Calculations on the (100) ε-Ag3Sn surface in #59 (4.8 Å thick film) with GGA-PBE yield a vacuum work function of 4.4 eV.
With rVV10, we obtain for the (110) rock-salt lanthanum monotelluride surface in #225 (13.6 Å thick film) a vacuum work function of 3.0 eV.
Calculations on a neutral bismuth vacancy in a sheet of BiScSeTe2 (20-atom supercell) with revTPSS (remark: doubtful) yield a vacuum work function of 5.4 eV.
With GGA-PBEsol, we obtain for a free-standing 2D crystal of NbSnPtSe6 (remark: doubtful) a vacuum work function of 4.7 eV.
Calculations on the (0001) FeRu3 surface in #194 (10.4 Å thick film) with r²SCAN (remark: doubtful) yield a vacuum work function of 5.0 eV.
Calculations on the (110) NbNiSi surface in #216 (4.0 Å thick film) with GGA-PBE yield a vacuum work function of 4.3 eV.
With AM05, we obtain for the (10-10) Li2RhPtGa4 surface in #166 (3.8 Å thick film) a vacuum work function of 3.4 eV.
Calculations on the (010) ordered NiGe0.5Si0.5 surface in #26 (5.8 Å thick film) with GGA-PBEsol yield a vacuum work function of 4.4 eV.
Calculations on the (0001) rhombohedral elemental antimony surface in #166 (18.4 Å thick film) with LDA (remark: doubtful: the k-mesh, or the interpolation on it, may be too coarse) yield a vacuum work function of 4.5 eV. Experimentally, Sb (rhombohedral, R-3m) has a work function of 4.55 eV.
With PW91, we obtain for the (110) CsCl-type ScAg surface (4.9 Å thick film) a vacuum work function of 3.1 eV.
With GGA-PBEsol, we obtain for the (010) Si3CSn2 surface in #44 (17.7 Å thick film) a vacuum work function of 4.4 eV.
Calculations on the (100) Ru2NiSi6 surface in #71 (7.7 Å thick film) with r²SCAN yield a vacuum work function of 4.9 eV.
With PBE+D3(BJ), we obtain for a free-standing 2D crystal of ZrSnS2Se2 in #6 (1-layer) (remark: doubtful) a vacuum work function of 5.9 eV.
Calculations on a (10-11) film of LaGa2 (about 9 Å thick, with Pd for the outermost Ga) with GGA-PBE yield a vacuum work function of 3.4 eV.
Calculations on the (100) ordered CoGe0.5Si0.5 surface in #4 (4.5 Å thick film) with GGA-PBEsol yield a vacuum work function of 4.6 eV.
With revPBE, we obtain for the (001) surface of CuAuSn in I4/mmm (12.8 Å film) a vacuum work function of 4.4 eV.